{"compound": "ordered Rb1.5K0.5N2F", "space_group": "Cm, no. 8", "method": "DFT (PBEsol)", "bulk modulus [GPa]": 24}
{"compound": "Cs3La3S4Te2", "space_group": "P1, no. 1", "method": "r2SCAN meta-GGA", "remark": "doubtful", "hole mass (harmonic mean over directions) [m_e]": 1.538}
{"compound": "YAuAgMg", "space_group": "F-43m", "method": "DFT (PBEsol)", "calculated band gap [eV]": 0.00}
{"compound": "AuInSTe", "space_group": "Cc, no. 9", "method": "r2SCAN meta-GGA", "hole mass (harmonic mean over directions) [m_e]": 0.946}
{"compound": "Heusler TiPd2Sn", "space_group": "Fm-3m", "method": "PET-MAD-S 1.6 (machine-learned potential)", "remark": "without LO-TO splitting", "highest zone-center phonon frequency [cm⁻¹]": 175}
{"compound": "ordered In0.25Al0.75As0.5Sb0.5", "space_group": "R3m, no. 160", "method": "PET-MAD-S 1.6 (machine-learned potential)", "formation energy [eV per atom]": -0.37}
{"compound": "CInTi2", "space_group": "P6_3/mmc, no. 194", "method": "PET-OMat-S (machine-learned potential)", "remark": "without LO-TO splitting", "highest zone-center phonon frequency [cm⁻¹]": 632}
{"compound": "AgCdScSe3", "space_group": "Cm, no. 8", "method": "DFT-LDA", "mean electron effective mass [electron masses]": 0.24}